Computed values

With DFT (r2SCAN), we obtain for an O atom (bonded to 2 In and 2 Zn; 3.56 Å from the defect) at interstitial H (charge +1; as a hydroxyl; nearest metals Zn at 2.4 Å, Zn at 2.5 Å, Zn at 2.6 Å, Ga at 2.6 Å and In at 2.6 Å) in amorphous InGaZnO₄ cooled from the melt at 270 K/ps (remark: such values missed their lab check; a learned potential made the glass) a quadrupole coupling C_Q of ¹⁷O of 1.93 MHz and a field-gradient asymmetry η of 0.57.